Simulation summary

We ran MACE-MPA-0 (machine-learned potential) on MgCdGe2As4 in P2221 (2 + 2 superlattice) and found that its shear modulus (Hill average) is 19.61 GPa, its Young's modulus (Hill average) is 52.53 GPa, its Poisson's ratio (Hill average) is 0.340, its longitudinal speed of sound in a polycrystal is 4.167 km/s, its transverse speed of sound in a polycrystal is 2.054 km/s and its elastic Debye temperature is 231.8 K. When scandium aluminum indium nitride (ScAlIn2N4) in P2/c (2 + 2 superlattice) is calculated with PET-OMat-S (machine-learned potential), the shear modulus (Hill average) is 102.8 GPa and the Young's modulus (Hill average) is 259.1 GPa. When scandium orthotantalate in Cmmm is calculated with MACE-MPA-0 (machine-learned potential), the shear modulus (Hill average) is 89.82 GPa, the Young's modulus (Hill average) is 232.3 GPa, the highest zone-centre vibration of the computed cell is 774.5 cm⁻¹, the Poisson's ratio (Hill average) is 0.293, the longitudinal speed of sound in a polycrystal is 6.824 km/s and the transverse speed of sound in a polycrystal is 3.691 km/s. We ran PET-OMat-S (machine-learned potential) on cesium tin lead chloride (Cs2SnPbCl6) in P4/mmm (1 + 1 superlattice) and found that its shear modulus (Hill average) is 9.32 GPa, its Young's modulus (Hill average) is 24.50 GPa, its Poisson's ratio (Hill average) is 0.315, its longitudinal speed of sound in a polycrystal is 3.082 km/s, its transverse speed of sound in a polycrystal is 1.602 km/s and its elastic Debye temperature is 160.5 K. When SnPbCSi in Pmm2 (1 + 1 superlattice) is calculated with PET-OMAD-S (machine-learned potential), the shear modulus (Hill average) is 29.36 GPa, the Young's modulus (Hill average) is 77.31 GPa, the highest zone-centre vibration of the computed cell is 479.4 cm⁻¹, the Poisson's ratio (Hill average) is 0.317, the longitudinal speed of sound in a polycrystal is 4.003 km/s and the transverse speed of sound in a polycrystal is 2.074 km/s. When zirconium tantalum silicide (ZrTaSi2) in Pmn21 is calculated with PET-MAD-S 1.6 (machine-learned potential), the shear modulus (Hill average) is 100.2 GPa, the Young's modulus (Hill average) is 250.3 GPa and the highest zone-centre vibration of the computed cell is 441.2 cm⁻¹. When intermetallic CoRhNi2Cu2 in Pmm2 (1 + 1 superlattice) is calculated with PET-OMat-S (machine-learned potential), the shear modulus (Hill average) is 71.93 GPa, the Young's modulus (Hill average) is 190.6 GPa, the Poisson's ratio (Hill average) is 0.325, the longitudinal speed of sound in a polycrystal is 5.391 km/s, the transverse speed of sound in a polycrystal is 2.745 km/s and the elastic Debye temperature is 402.5 K. When Cd3HgSeSTe2 in P3m1 (1 + 1 superlattice) is calculated with Stillinger-Weber (force field), the shear modulus (Hill average) is 22.93 GPa, the Young's modulus (Hill average) is 59.29 GPa, the elastic constant C11 is 77.30 GPa, the elastic constant C12 is 32.22 GPa, the elastic constant C13 is 30.88 GPa and the elastic constant C33 is 87.50 GPa. We ran PET-OMat-S (machine-learned potential) on HfGeSi4C6 in P3m1 (1 + 1 superlattice) and found that its shear modulus (Hill average) is 77.90 GPa, its Young's modulus (Hill average) is 204.3 GPa, its highest zone-centre vibration of the computed cell is 887.3 cm⁻¹ and its Poisson's ratio (Hill average) is 0.311. When MnFeCo in I4mm is calculated with PET-OMat-S (machine-learned potential), the shear modulus (Hill average) is 88.83 GPa, the Young's modulus (Hill average) is 217.4 GPa, the elastic constant C11 is 304.1 GPa, the elastic constant C12 is 5.02 GPa, the elastic constant C13 is 88.90 GPa and the elastic constant C33 is 205.8 GPa. When mercury zinc sulfide (HgZnS2) in P3m1 is calculated with PET-MAD-S 1.6+D3(BJ) (machine-learned potential), the shear modulus (Hill average) is 19.77 GPa, the Young's modulus (Hill average) is 53.87 GPa, the elastic constant C11 is 87.37 GPa, the elastic constant C12 is 50.85 GPa, the elastic constant C13 is 48.02 GPa and the elastic constant C33 is 126.8 GPa. When intermetallic HfZnCd in Imma (1 + 1 superlattice) is calculated with PET-OMat-S (machine-learned potential), the shear modulus (Hill average) is 49.80 GPa, the Young's modulus (Hill average) is 128.0 GPa and the highest zone-centre vibration of the computed cell is 259.5 cm⁻¹.